DFT results

crystal, symmetry, experiment, method, remark, result
ordered Ba0.75Ca0.25Mg2, #160, -, r2SCAN, -, mean Bader charge (Ba) 0.91 e; mean Bader charge (Ca) 1.25 e; mean Bader charge (Mg) -0.50 e
CdTi(SO4)3, #161, -, r2SCAN, -, formation energy -1.76 eV per atom
La3Co4Ge4, #12, -, r2SCAN, -, states at the Fermi level per eV per atom of its element (La 5d) 0.43; states at the Fermi level per eV per atom of its element (La 4f) 0.056; states at the Fermi level per eV per atom of its element (Co 3d) 0.52; states at the Fermi level per eV per atom of its element (Ge 4s) 0.012; states at the Fermi level per eV per atom of its element (Ge 4p) 0.21
LaNiGa2, #65, -, r2SCAN, -, shear modulus 48.8 GPa; Young's modulus 124 GPa; Poisson ratio 0.27; density 7.09 g/cm³; hydrostatic bulk modulus 90.3 GPa; universal anisotropy index 0.42
molybdenum(VI) oxide, #173, "MoO3 (Pnma): density = 4.7 g/cm³ (given as relative density); MoO3 (rhombic, Pnma): cohesive energy = 5.5367 eV per atom (0 K)", r2SCAN, -, energy above hull 52 meV/atom; cohesive energy 5.56 eV/atom; density 4.89 g/cm³
Fe2Pt3Cu, P4/mmm, -, r2SCAN, "metallic, and in good metals electrons carry most of the heat", bulk over shear modulus 2.70; longitudinal sound speed 4.58 km/s; transverse sound speed 2.28 km/s; mean sound speed 2.56 km/s; Debye temperature 318 K; minimum lattice thermal conductivity 0.89 W/(m K)
CsYP2S7, #14, -, r2SCAN+rVV10, -, nearest neighbours (P–S) 2.01 Å; nearest neighbours (Y–S) 2.77 Å; nearest neighbours (Cs–S) 3.47 Å
Y2NiZnSi2, Pmm2, -, r2SCAN, -, formation energy -0.78 eV per atom
TlInNpBr6, P42nm, -, r2SCAN+U, -, "sizes of spin moments (with spin-orbit coupling, Np) 2.86 μB"
In7Se10, R32, -, r2SCAN+rVV10, -, mean Bader charge (In) 1.07 e; mean Bader charge (Se) -0.75 e
BaMn(SO4)2, #12, -, HSE06, -, theoretical least direct gap 6.06 eV
Sr6In2ON, #225, -, r2SCAN+rVV10, -, nearest neighbours (Sr–N) 2.59 Å; nearest neighbours (Sr–O) 2.63 Å; nearest neighbours (Sr–In) 3.69 Å